Crystal & Space group & Case & observed & Theory & Result \\
\hline
cubic Mg$_2$CuZn$_3$ & P4$_3$32 & (110)-oriented surface & - & r²SCAN & electron work function 4.32 eV \\
alpha-ThNi$_2$P$_2$ & - & - & - & r²SCAN & V/N 15.8 Å^3/atom \\
tetragonal Sc$_2$NiAl$_8$ & P4/mmm & - & - & r²SCAN & spin polarization P of the electric current (P < 0 for minority spin) 0.00 %; lowest Drude plasma frequency in any crystal direction 3.03 eV; maximum directional plasma frequency ω$_p$,max 5.52 eV; resistivity–MFP product 15.9 10⁻¹⁶ Ω m²; minimum ρλ over the transport axes 12.6 10⁻¹⁶ Ω m²; resistivity times electron mean free path along the axis where the product is largest 33.4 10⁻¹⁶ Ω m² \\
triclinic AgInZrF$_8$ & P$\bar{1}$ & (100)-oriented surface & - & r²SCAN & surface formation energy 0.46 J/m² \\
cubic Rb$_2$BeSiO$_4$ & F$\bar{4}$3m & Rb-site vacancy & - & the study of a defect (r²SCAN, against HSE06's band edges, with one trapped carrier's self-interaction removed) & defect formation energy for a midgap Fermi level, minimized over the allowed atomic chemical potentials -1.59 eV \\
cubic Ca$_2$BiI & Fd$\bar{3}$m & - & - & HSE & calculated electronic band gap 1.59 eV \\
orthorhombic Ca$_2$BiVO$_6$ & Cmc2$_1$ & - & - & r²SCAN & crystallographic density D$_x$ 4.93 g/cm3; ΔE vs. competing phases -40 meV atom⁻¹; cohesive energy per atom 5.52 eV atom⁻¹ \\
Pd18P23S13 & P1 & (001) surface, slab: large & - & RPBE & DFT-RPBE adsorption energy E$_{ads}$ of H -0.63 eV; DFT-RPBE adsorption energy E$_{ads}$ of S 0.76 eV; ΔE_H* − ΔE_S* (RPBE) -1.39 eV \\
orthorhombic LiTiTa$_3$N$_5$ & Cmcm & - & - & r²SCAN & calculated electronic band gap 0.00 eV \\
Mn4Si7 & P-4c2 & - & formation enthalpy = -308.5 kJ/mol, or -0.2907 eV/atom (298 K) & r²SCAN & E$_{form}$ -0.24 eV atom⁻¹ \\
Re2GaAl & P4mm & - & - & RPA on RPBE's orbitals, for r²SCAN's lowest face & surface formation energy calculated within the random-phase approximation (RPA) 1.88 J/m² \\
orthorhombic Rh$_3$SbTe$_2$ & Cmcm & - & - & r²SCAN+rVV10 & bulk modulus B 142 GPa \\